First-principles data

Within PBEsol, O diffusion along the (11-24)[1-100] symmetric tilt grain boundary in hcp Ru (remark: the same calculation in r2SCAN missed its lab check) is found to have a Q ∥ [1-100] (incl. any defect formation) of 1.37 eV, a Q ∥ [22-4-3] (incl. any defect formation) of 1.37 eV, a minimum activation energy over directions, referenced to bulk diffusion of 0.33 eV and a segregation-corrected activation energy difference, Qgb + E_seg − Q_bulk (easiest direction) of -1.76 eV.
Mg GB diffusion in bcc Mo (along the Σ3(111)[1-10] STGB) was studied in RPBE (remark: the same calculation in r2SCAN missed its lab check), where its Q ∥ [1-10] (incl. any defect formation) equals 2.52 eV, its Q ∥ [11-2] (incl. any defect formation) equals 2.52 eV, its minimum activation energy over directions, referenced to bulk diffusion equals -1.34 eV and its segregation-corrected activation energy difference, Qgb + E_seg − Q_bulk (easiest direction) equals -1.90 eV.
diffusion of Zn within the plane of the Σ3 (111)/[1-10] symmetric tilt GB of FCC Rh was studied in r2SCAN (remark: this method missed its lab check), where its Q ∥ [1-10] (incl. any defect formation) equals 3.17 eV, its Q ∥ [11-2] (incl. any defect formation) equals 3.17 eV, its minimum activation energy over directions, referenced to bulk diffusion equals -0.31 eV and its segregation-corrected activation energy difference, Qgb + E_seg − Q_bulk (easiest direction) equals -0.40 eV.
Within PBEsol, grain-boundary diffusion of In along the Σ11 (113)[1-10] symmetric tilt boundary of fcc Ir (remark: the same calculation in r2SCAN missed its lab check) is found to have a Q ∥ [1-10] (incl. any defect formation) of 2.95 eV, a Q ∥ [33-2] (incl. any defect formation) of 3.95 eV, a minimum activation energy over directions, referenced to bulk diffusion of -1.32 eV and a segregation-corrected activation energy difference, Qgb + E_seg − Q_bulk (easiest direction) of -1.81 eV.